First-principles data

r2SCAN+rVV10//rev-vdW-DF2 gives the conversion of adsorbed N2H4 and adsorbed fluorine into adsorbed NH2NH and adsorbed HF on Mo(321) (remark: not checked against measurements) an energy of reaction with all species adsorbed separately of 1.12 eV.
RPBE//rev-vdW-DF2 predicts that the reaction Co(tmeda)* → Co(CH3N(CH2)CH2CH2N(CH3)CH3)* + H* on Si-terminated CoSi2(111) (tmeda: tetramethylethylenediamine) (remark: this method puts whole depositions too far uphill) has an energy of reaction with all species adsorbed separately of 0.20 eV.
rev-vdW-DF2 gives *SiCl3CH3 → *CH3 + *SiCl3 on the Si-terminated (111) facet of C54-TiSi2 (remark: not checked against measurements) an energy of reaction with all species adsorbed separately of -0.20 eV.
r2SCAN+rVV10//rev-vdW-DF2 predicts that the reaction Zr(N(CH3)2)2(Cp)* → Zr(N(CH3)2)(Cp)* + N(CH3)2* on Si-terminated ZrSi2(021) (axes c < a < b) (remark: this method puts whole depositions too far uphill) has an energy of reaction with all species adsorbed separately of -0.92 eV.
r2SCAN+rVV10//rev-vdW-DF2 gives the conversion of adsorbed CH3C(C)C(CH3)O and adsorbed oxygen into adsorbed CH3C(C)C(CH2)O and adsorbed OH on Ru(0001) (remark: not checked against measurements) an energy of reaction with all species adsorbed separately of 0.46 eV.
r2SCAN+rVV10//rev-vdW-DF2 predicts that the reaction SiCl4* → SiCl3* + Cl* on Si-terminated Mo3Si(110) (remark: not checked against measurements) has an energy of reaction with all species adsorbed separately of -1.04 eV.
optB88-vdW//rev-vdW-DF2 predicts that the conversion of adsorbed Ni(CH2CHCH2)2 and adsorbed oxygen into adsorbed Ni(CH2CHCH2)(CH2CHCH) and adsorbed OH on Ni(111) (remark: this method puts whole depositions too far uphill) has an energy of reaction with all species adsorbed separately of -0.29 eV.
r2SCAN+rVV10//rev-vdW-DF2 gives the reaction Ru(CH3C(O)CC(CH3)O)(acac)(CO)2* → Ru(acac)(CO)2* + CH3C(O)CC(CH3)O* on Ru/Si-terminated CsCl-type RuSi(110) (acac: acetylacetonate) (remark: this method puts whole depositions too far uphill) an energy of reaction with all species adsorbed separately of -0.92 eV.
HSE06-D3(BJ)//r2SCAN+rVV10 with a ωB97M-V cluster correction predicts that the reaction SnCl4(g) → SnCl3* + Cl* (dissociative adsorption) at the two atoms of one dimer (bare Si and bare Si) on otherwise H-covered Si(001)-2×1 (2.36 nm² cell) (remark: not checked against measurements) has a reaction energy from separated reactants to product of -3.55 eV.
optB88-vdW//rev-vdW-DF2 gives the reaction C2H4* → 2 CH2* on Ni-terminated δ-Ni2Si(100) (axes b < a < c) (remark: not checked against measurements) an energy of reaction with all species adsorbed separately of 1.03 eV.
r2SCAN+rVV10 gives the reaction HfCp2Cl2 → Hf(C5H5)2Cl* + Cl* (HfCp2Cl2 = dichlorobis(cyclopentadienyl)hafnium) on clean (111) surface of copper (0.88 nm² cell) (remark: not checked against measurements) a ΔE_rxn (separated reactants → adsorbed products) of -0.88 eV.
rev-vdW-DF2//r2SCAN+rVV10 gives the reaction HfCp(OMe)3 → Hf(C5H5)(OMe)2* + OMe* (HfCp(OMe)3 = (cyclopentadienyl)trimethoxohafnium) at a full inhibitor layer of (dimethylamino)trimethylsilane (bound by SiMe3(NMe2) → SiC5H14N* + ½ H2; 2.0 per nm²) on clean (110) surface of tungsten (1.48 nm² cell) (remark: not checked against measurements; a product has no bond to the surface, and might desorb; the inhibitors move aside, over an unknown barrier) a ΔE_rxn (separated reactants → adsorbed products) of 0.83 eV.
r2SCAN+rVV10//rev-vdW-DF2 gives IrF3(ads) → IrF2(ads) + F(ads) on Si-terminated IrSi(011) (axes b < a < c) (remark: this method puts whole depositions too far uphill) an energy of reaction with all species adsorbed separately of -0.96 eV.
optB88-vdW//r2SCAN+rVV10 gives the reaction [C2H3O2]* + Hf(NEtMe)4 → NEtMe* + [C2H3O2]Hf(NEtMe)3 (Hf(NEtMe)4 = tetrakis(ethylmethylamido)hafnium) at a full inhibitor layer of acetic acid (bound by AcOH + OH* → C2H3O2* + H2O; 3.4 per nm²), less one molecule per cell, on OH-terminated amorphous SiO2 (4.1 OH nm⁻²) (1.45 nm² cell) (remark: not checked against measurements; one patch of a glass that a learned potential made; the slab has a lower form) a ΔE_rxn (separated reactants → adsorbed products) of -1.87 eV and a reaction energy from the separated reactants to the separated products of -0.76 eV.
r2SCAN+rVV10//rev-vdW-DF2 predicts that surface decomposition of CH2OH* to HCHO* + H* on the Si termination of NiSi2(111) (remark: not checked against measurements) has an energy of reaction with all species adsorbed separately of -0.24 eV.
optB88-vdW//rev-vdW-DF2 gives the reaction CH2CHCHCH2O* → CH2CHCHCH2* + O* on Ir(211) (remark: not checked against measurements) an energy of reaction with all species adsorbed separately of -0.79 eV.
RPBE//rev-vdW-DF2 predicts that the reaction Ti(CH3CH(CH3)O)2(NH3)* → Ti(CH3CH(CH3)O)2* + NH3* on N/Ti-terminated TiN(100) (remark: this method puts whole depositions too far uphill) has an energy of reaction with all species adsorbed separately of 0.07 eV.
RPBE//rev-vdW-DF2 gives Ti(C2H5)(CH3)Cl2* → Ti(CH3)Cl2* + C2H5* on the Al-terminated γ-TiAl (110) surface (remark: this method puts whole depositions too far uphill; may include the slab's own magnetism) an energy of reaction with all species adsorbed separately of 0.02 eV.
optB88-vdW//rev-vdW-DF2 predicts that bond scission in MoF2* yielding MoF* + F* on hexagonal MoSi2(10-11) terminated by Si atoms (remark: this method puts whole depositions too far uphill) has an energy of reaction with all species adsorbed separately of -0.52 eV.
HSE06-D3(BJ)//r2SCAN+rVV10 predicts that the reaction SiCl2(g) → SiCl2* (addition to dangling bonds; the Si atom bridges the two sites) at the two atoms of one dimer (bare Ge and bare Ge) on 2×1-reconstructed Ge(001), otherwise H-terminated (2.56 nm² cell) (remark: not checked against measurements) has a reaction energy from separated reactants to product of -2.42 eV.
r2SCAN+rVV10 gives the reaction Si-C + NH3 → Si-NH2 + H-C of one molecule with one Si-C bond in OSG network (SiCOH) of composition Si32C16O48H32 whose bridging units are 25% CH2 (at one 1.87 Å bond picked as typical, with the attacked Si bonded to 2 O and 2 C, and the leaving C to 2 H and 2 Si at angles of 109°, 110° and 111° to the bond) (remark: this method missed its lab check on reaction energies; the glass is a bond-switching model) an energy of reaction from the separated gas molecule and glass, negative when energetically favored of 0.10 eV.
rev-vdW-DF2 gives the reaction CCHCHC(O)CHC* → CCHCHCCHC* + O* on Rh(111) (remark: not checked against measurements) an energy of reaction with all species adsorbed separately of -0.36 eV.
rev-vdW-DF2 on r2SCAN+rVV10 geometries predicts that the reaction Si-N + H2S → Si-SH + H-N of one molecule with one Si-N bond in amorphous Si3N4 (at one 1.65 Å bond picked as typical, with the attacked Si bonded to 4 N, and the leaving N to 2 Si at an angle of 129° to the bond) (remark: the same calculation in r2SCAN+rVV10 missed its lab check on reaction energies; a learned potential made the glass; other bonds change too; the attacked bond doesn't fully break) has an energy of reaction from the separated gas molecule and glass, negative when energetically favored of 2.43 eV.
r2SCAN+rVV10 predicts that the reaction O-H* + HfCpCl3 → O-HfCl3* + CpH (HfCpCl3 = trichloro(cyclopentadienyl)hafnium) at a full inhibitor layer of bis(dimethylamino)dimethylsilane (bound by SiMe2(NMe2)2 + H* → SiC4H12N* + C2H7N; 1.7 per nm²), less one molecule per cell, on amorphous HfO2 with 6.7 OH per nm² (1.19 nm² cell) (remark: not checked against measurements; includes a rearrangement of the surface; one patch of a glass that a learned potential made; other bonds change too) has a ΔE_rxn (separated reactants → adsorbed products) of -1.50 eV.